DFT results

methylated amorphous SiO2 with 2.8 Si-CH3/nm² and 1.4 OH/nm² (model of SiOCH), reaction O-H* + Ru(EtCp)2 → O-Ru(EtCp)* + EtCpH (Ru(EtCp)2 = bis(ethylcyclopentadienyl)ruthenium) at a full inhibitor layer of butyltrihydroxysilane (bound by Si(nBu)(OH)3 → SiC4H11O3* + H*; 2.8 per nm²), less one molecule per cell,, at a gas pressure of 10 Pa, in a 1.45 nm² simulation cell; transition-state theory on rev-vdW-DF2//r2SCAN+rVV10 (remark: not checked against measurements; one patch of a glass that a learned potential made; the slab may have a lower form; with estimated vibrations); log k (base 10, k in s⁻¹) for the surface reaction from the adsorbed state at 250 °C -13.4
NH2/NH-terminated amorphous Si3N4 (4.3 NH2/nm², 4.3 NH/nm²), reaction [C2H3O2]* + HfCp(NMe2)3 → NMe2* + [C2H3O2]Hf(C5H5)(NMe2)2 (HfCp(NMe2)3 = (cyclopentadienyl)tris(dimethylamido)hafnium) at a full inhibitor layer of acetic acid (bound by AcOH + NH2* → C2H3O2* + NH3; 4.3 per nm²), at a gas pressure of 10 Pa, in a 1.16 nm² simulation cell; transition-state theory on rev-vdW-DF2//r2SCAN+rVV10 (remark: not checked against measurements; a higher saddle may lie on the way; its edge-sharing tetrahedra may be unusually reactive; one patch of a glass that a learned potential made; the slab has a lower form; with estimated vibrations); log k (base 10, k in s⁻¹) for the surface reaction from the adsorbed state at 250 °C -22.5